Q: What does r2SCAN give for Ag<sub>2</sub>Au<sub>7</sub>Ga<sub>2</sub> (Immm)?
A: The ε″ (interband, 0.5 eV) is 138, the ε″ (interband, 0.75 eV) is 74, the ε″ (interband, 1 eV) is 50, the ε″ (interband, 1.25 eV) is 35, the ε″ (interband, 1.5 eV) is 23 and the ε″ (interband, 2 eV) is 11.

Q: What does r2SCAN+rVV10 give for PuBr3·6H2O (P2/c)?
A: The n-type DOS effective mass is 17 m_0, the conduction band effective density of states N<sub>c</sub> at 300 K is 1.7e+21 cm^-3, the spacing of the two lowest conduction bands in the spin channel of the CBM is 0.00 eV, the energy offset to the CBM of the other spin channel is 1.64 eV, the valence band DOS mass is 21 m_0 and the effective density of states in the valence band at 300 K is 2.4e+21 cm^-3.

Task: estimate the r2SCAN+rVV10 result for C4H8AgFN8 (P-1).
Answer: formation energy relative to the convex hull 123 meV per atom, E<sub>coh</sub> per atom 4.43 eV per atom and calculated density 2.29 g/cm^3

Q: What does r2SCAN+rVV10 give for Sn2P2Se6 (Pc)?
A: The average Bader volume per Sn atom is 24.6 Å³, the average Bader volume per P atom is 14.7 Å³ and the average Bader volume per Se atom is 30.5 Å³.

Task: estimate the r2SCAN+rVV10 result for As<sub>2</sub>KPd<sub>2</sub>Rb<sub>3</sub> (Pm).
Answer: average Bader volume per Rb atom 27.7 Å³, average Bader volume per K atom 22.4 Å³, average Bader volume per Pd atom 29.0 Å³ and average Bader volume per As atom 35.5 Å³

Q: What does r2SCAN give for BaMg<sub>2</sub>Pd<sub>3</sub> (P6/mmm)?
A: The free-carrier plasma energy without interband screening is 4.68 eV, the minimum unscreened ħω_p over polarizations is 3.61 eV, the energy of the lowest-lying plasmon is 7.19 eV, the plasmonic quality factor −ε<sub>1</sub>/ε<sub>2</sub> at 633 nm is 0.47, the opaque-surface solar absorptance α<sub>sol</sub> is 37 % and the daylight transmittance of a 10 nm film is 32 %.

Q: What does r2SCAN give for GeSbZr<sub>2</sub> (R-3m)?
A: The average Bader volume per Zr atom is 15.6 Å³, the average Bader volume per Ge atom is 26.9 Å³ and the average Bader volume per Sb atom is 32.6 Å³.

Task: estimate the r2SCAN result for CoGeMn (P4/nmm).
Answer: average QTAIM charge of Mn 0.77 e, average QTAIM charge of Co -0.29 e and average QTAIM charge of Ge -0.48 e

Q: What does r2SCAN give for Ag<sub>2</sub>As<sub>2</sub>Si (I-42d)?
A: The incompressibility K is 77.7 GPa.

Task: estimate the r2SCAN result for Co<sub>2</sub>IrSc<sub>4</sub> (R-3m).
Answer: worst-axis resistivity scaling figure of merit ρ<sub>0</sub> × λ 38.1 ×10⁻¹⁶ Ω m²

Task: estimate the r2SCAN+U+rVV10 result for Cl<sub>4</sub>I<sub>2</sub>Rb<sub>2</sub>V (I4/mmm).
Answer: formation energy relative to the convex hull 104 meV per atom, calculated density 3.66 g/cm^3 and spin-orbit-corrected formation energy per atom -1.497 eV per atom

Q: What does r2SCAN give for Ir<sub>2</sub>NbNi<sub>4</sub>Ta (Amm2)?
A: The ε″ (interband, 3 eV) is 29 and the ε″ (interband, 5 eV) is 11.

Task: estimate the r2SCAN+rVV10 result for commensurate CDW 1T-TaSe2 (P-1).
Answer: NN Ta–Se separation 2.46 Å

Q: What does r2SCAN give for Pd2Au3Bi4 (C2/m)?
A: The average QTAIM charge of Pd is -0.32 e, the average QTAIM charge of Au is -0.41 e and the average QTAIM charge of Bi is 0.47 e.

Q: What does r2SCAN give for EuF<sub>6</sub>Si (R-3m)?
A: The average Bader volume per Eu atom is 17.6 Å³, the average Bader volume per Si atom is 2.3 Å³ and the average Bader volume per F atom is 12.3 Å³.

Q: What does r2SCAN give for Ag<sub>9</sub>Ba<sub>3</sub>Zn<sub>2</sub> (Immm)?
A: The Drude plasma frequency is 3.59 eV, the RMS Fermi velocity is 5.98 ×10⁵ m/s, the resistivity–mean free path product (ρλ) is 24.3 ×10⁻¹⁶ Ω m², the smallest intraband plasma frequency is 2.66 eV, the highest plasma frequency ω<sub>p</sub> in any direction is 4.30 eV and the product of resistivity and electron mean free path along the most favourable axis is 17.6 ×10⁻¹⁶ Ω m².

Q: What does r2SCAN give for BaPbF6 (R-3)?
A: The V<sub>zz</sub> at the F nucleus is 13.1 ×10²¹ V/m² and the asymmetry parameter of the electric field gradient at F is 0.25.

Q: What does r2SCAN give for Ag<sub>2</sub>RuY<sub>2</sub> (I4/mmm)?
A: The optical dielectric constant (real part, 633 nm) is -3.2 and the imaginary relative permittivity (2nk) at 633 nm is 16.

Task: estimate the r2SCAN+rVV10 result for Ba<sub>2</sub>Bi<sub>3</sub>Pd<sub>5</sub> (Ibam).
Answer: E<sub>form</sub> -0.59 eV per atom

Q: What does r2SCAN+U give for PuNbO6 (R-3)?
A: The formation energy relative to the convex hull is 240 meV per atom and the calculated density is 6.29 g/cm^3.

Q: What does r2SCAN+rVV10 give for Pb<sub>2</sub>P<sub>2</sub>Se<sub>6</sub> (lead selenohypodiphosphate) (P2<sub>1</sub>/c)?
A: The n-type DOS effective mass is 1.0 m_0, the conduction band effective density of states N<sub>c</sub> at 300 K is 2.6e+19 cm^-3, the energy difference between the first and second conduction bands is 0.18 eV, the hole eff. mass is 1.6 m_0, the valence band DOS mass is 4.0 m_0 and the effective density of states in the valence band at 300 K is 2e+20 cm^-3.

Task: estimate the r2SCAN+U result for La<sub>2</sub>MoO<sub>5</sub> (I4/m).
Answer: shear modulus μ 58.5 GPa, modulus of elasticity 153 GPa, ν 0.31, calculated density 6.18 g/cm^3, incompressibility K 136 GPa and universal anisotropy index A^U 0.35

Q: What does r2SCAN give for Ca<sub>2</sub>F<sub>8</sub>NaTl (Pmmm)?
A: The n-type DOS effective mass is 1.0 m_0, the conduction band effective density of states N<sub>c</sub> at 300 K is 2.5e+19 cm^-3, the energy difference between the first and second conduction bands is 4.94 eV, the hole eff. mass is 3.0 m_0, the valence band DOS mass is 13 m_0 and the effective density of states in the valence band at 300 K is 1.2e+21 cm^-3.

Q: What does r2SCAN give for KCeBe2H8 (R-3m)?
A: The m* of holes parallel to the (001) plane is 7.4 m_0.

Q: What does r2SCAN give for Zr<sub>2</sub>C (dizirconium carbide) (P4<sub>2</sub>/mnm)?
A: The 450 nm reflectance is 38 %, the 550 nm reflectance is 39 %, the 633 nm reflectance is 38 % and the 650 nm reflectance is 39 %.

Task: estimate the r2SCAN result for B<sub>4</sub>LaV (P6/mmm).
Answer: optical dielectric constant (real part, 633 nm) -1.3 and imaginary relative permittivity (2nk) at 633 nm 36

Q: What does r2SCAN give for HfInPt<sub>2</sub> (P6<sub>3</sub>/mmc)?
A: The total DOS at the Fermi energy calculated with SOC is 0.45 per eV per atom.

Task: estimate the r2SCAN result for AsBa<sub>2</sub>Pt<sub>6</sub>Zn (C2/m).
Answer: ε″ (interband, 0.5 eV) 29, ε″ (interband, 0.75 eV) 25, ε″ (interband, 1 eV) 22, ε″ (interband, 1.25 eV) 20, ε″ (interband, 1.5 eV) 19 and ε″ (interband, 2 eV) 20

Task: estimate the r2SCAN result for Ca2AgZn4Si3 (P-4m2).
Answer: silver 4d occupation number per atom 9.8, occupied Ag 4d band centre relative to E<sub>F</sub> -5.30 eV, zinc 3d occupation number per atom 10, occupied Zn 3d band centre relative to E<sub>F</sub> -7.81 eV, silicon 3p occupation number per atom 4.0 and occupied Si 3p band centre relative to E<sub>F</sub> -3.00 eV

Q: What does r2SCAN+U give for CoFeNiO<sub>4</sub> (Imma)?
A: The effective density of states in the valence band at 300 K is 1.4e+20 cm^-3, the ΔE to next VB (same spin) is 0.11 eV and the energy distance to the opposite-spin VBM is 0.66 eV.

Q: What does r2SCAN give for Cu<sub>4</sub>GeP<sub>8</sub> (I4<sub>1</sub>/a)?
A: The formation energy relative to the convex hull is 14 meV per atom, the E<sub>coh</sub> per atom is 3.73 eV per atom and the calculated density is 4.44 g/cm^3.

Q: What does r2SCAN give for Sc6WTe2 (P-62m)?
A: The elastic constant C<sub>11</sub> is 119 GPa, the elastic constant C<sub>12</sub> is 53.6 GPa, the elastic constant C<sub>13</sub> is 44.6 GPa, the elastic constant C<sub>33</sub> is 91.9 GPa and the elastic constant C<sub>44</sub> is 54.1 GPa.